[r2SCAN+rVV10] Hg2CdTe3 in R3m, No. 160: density = 7.14 g/cc, E_compound − E_competing phases = 6 meV per atom, crystal binding energy relative to isolated atoms = 1.99 eV per atom
[PBEsol] Mg2Ni4GeO8 in I4/mmm, No. 139: ΔHf = -1.47 eV per atom
[r2SCAN] CoMnSe2 in R3m, No. 160: atomic volume = 23.0 Å³/atom
[r2SCAN] Zr2Cu3Be14 in R3m, No. 160: density = 4.37 g/cc, E_compound − E_competing phases = -1 meV per atom, crystal binding energy relative to isolated atoms = 4.26 eV per atom, density of states at the Fermi level = 0.28 per eV per atom